DFT results

1. (10-10)-oriented Ta2Ni3Ge surface (P6_3/mmc, no. 194), thickness t = 12.6 Å: GGA-PBEsol E_vac − EF 4.49 eV